DFT results

| Formula | Space group | Method | Bulk modulus [GPa] |
|---|---|---|---|
| SrOsIrSe6 | P312 | PBEsol | 63 |